DFT results

| crystal | space group | system | theory | result |
|---|---|---|---|---|
| ordered Ge2.5Si1.5C3 | Cm, no. 8 | phosphorus atom occupying a germanium lattice site (site 4 of 5), 1 out of 15 | DFT-PBEsol | substitution energy 0.27 eV |
| Hf2N5VZr2 | R-3m, no. 166 | oxygen atom occupying a nitrogen lattice site (next to 3 Hf and 3 Zr), 1 out of 20 | PBEsol+DMFT | max. long-lived d moment (PM state) 2.157 μB; maximum equal-time d-shell moment 2.540 μB |
| AsIrTe | P2_1/c, no. 14 | (001) surface plane, 6.2 Å thin film | PET-OMAD-S (machine-learned potential) | surface formation energy 0.83 J/m^2 |
| AsScTe | P4/nmm, no. 129 | - | DFT-HSE06 | electronic DOS in a window of about ±0.4 eV centered on the Fermi energy 0.243 states/eV per atom |